Simulation summary

According to EAM (force field), θ-Al2Cu (I4/mcm) (+2.4% biaxial strain in the (100) plane, other dimensions held) has a total energy per atom referenced to zero strain of 15.01 meV atom⁻¹ and an avg. in-plane stress (+ = tension) of 6.313 GPa. At the PET-MAD-S 1.6 (machine-learned potential) level, CV2 (P-3m1, #164) (-2.4% strain applied along the [0001] axis) shows a total energy per atom referenced to zero strain of 7.882 meV atom⁻¹ and a tension-positive uniaxial stress of -10.05 GPa. According to r2SCAN+SOC, Ruddlesden-Popper Ba4Zr3S10 (I4/mmm, #139) (-1.5% strain applied along the [110] axis) has a total energy per atom referenced to zero strain of 1.675 meV atom⁻¹ and a tension-positive uniaxial stress of -1.354 GPa. At the rev-vdW-DF2 level, Sn2PtS3Se3 (P3m1, #156) (under biaxial strain of +0.8% in the (0001) plane) shows a total energy per atom referenced to zero strain of 1.205 meV atom⁻¹ and an avg. in-plane stress (+ = tension) of 1.025 GPa.